Task: estimate the optB86b-vdW result for a Te-on-I substitution (TeI) (site 3 of 6) in 6H-plumbous iodide (site fraction 1/24).
Answer: net spin moment of the cell 1 μB and largest spin moment on one atom 0.246 μB

Task: estimate the DFT-LDA result for a S-on-I substitution (SI) in a sheet of cadmium diiodide (CdI₂) (+1% in-plane biaxial strain, 12.5% S doping).
Answer: work function 6.42 eV

Q: What does GGA-PBE give for I substituting for Se (site 1 of 3) in a sheet of As2Se3 (16.7% I) (remark: doubtful)?
A: The work function is 4.36 eV.

Task: estimate the GGA-PBEsol result for a Si-on-Al substitution (SiAl) (site 2 of 2) in Al₄Li₉ in P1̄, #2 (site fraction 1/8).
Answer: density of states within about 0.4 eV of the Fermi level 0.242 states/eV per atom